DFT results

- HfWTi3C5 [R3m]: WC (remark: doubtful: it includes the strain energy of another functional's geometry) E_form -0.77 eV per atom
- NaZnSb [P4/nmm]: PBEsol calculated band gap 0.00 eV
- NbMoN2 [P-3m1], under uniaxial strain of -1% in the [0001] direction: PBEsol mean strain normal to the load axis 0.255 %
- MgScGe2 [Amm2], (001)-plane biaxial strain: -0.8%: PBEsol cell length a 3.716 Å, lattice constant b 4.008 Å, cell parameter along the c axis 10.01 Å, D_calc 4.777 g cm⁻³, average distance from each atom to its closest neighbor 2.660 Å, distance from scandium to the closest atom in its first coordination shell 2.766 Å
- ordered In0.25Ga0.25Al0.5P [Cm], (001)-plane biaxial strain: -1.5%: PBEsol direction-averaged hole mass mh (harmonic mean) 0.282 m0, ΔE vs. the undeformed cell 4.413 meV/atom, mean in-plane normal stress in the tension-positive convention -2.178 GPa
- In2GaPAs2 [Cm], (001)-plane biaxial strain: -1%: r2SCAN+D4 ΔE vs. the undeformed cell 1.869 meV/atom, mean in-plane normal stress in the tension-positive convention -1.195 GPa
- InGaO3 [Cm], under uniaxial strain of +1.6% in the [001] direction: PBE electron band mass 0.18 m0
- barium zinc fluoride [Cmc21]: r2SCAN+rVV10 (remark: doubtful) direction-averaged hole mass mh (harmonic mean) 3.350 m0
- ordered Pb3P0.5As1.5 [R-3m]: PBE volume per atom 33.9 Å3/atom
- full-Heusler VFe2Al: PBEsol volume per atom 11.2 Å3/atom
- μ-Nb7Co6, under uniaxial strain of -0.5% in the [0001] direction: PET-MAD-S 1.6 (machine-learned potential) volume per atom 14.2 Å3/atom
- SnSi4C5 [I-4]: revPBE+SOC (remark: doubtful: it includes the strain energy of another functional's geometry) E_form -0.02 eV per atom